cubic MgO (magnesium monoxide) [Fm-3m], Rh_Mg center, charge +2, spin 1/2, about D4h symmetry, nucleus: Rh with 6 O at 1.99 to 2.04 Å, part of the defect and with the most spin
functional: DD-PBE0 on HSE06 geometries
remark: transition-metal guests' couplings missed their lab check; the orbital term is left out, and may be large
A_iso(¹⁰³Rh): 49.8 MHz
anisotropic ¹⁰³Rh hyperfine constant b (A∥ = a + 2b): 26.2 MHz

alpha-aluminum(III) oxide, Rh_Al center, charge -1, spin 1/2, about C1 symmetry, nucleus: Rh with 6 O at 2.03 to 2.21 Å, part of the defect and with the most spin
functional: PBEsol on HSE06 geometries
remark: transition-metal guests' couplings missed their lab check; the orbital term is left out, and may be large
A_iso(¹⁰³Rh): 28.0 MHz
anisotropic ¹⁰³Rh hyperfine constant b (A∥ = a + 2b): -26.2 MHz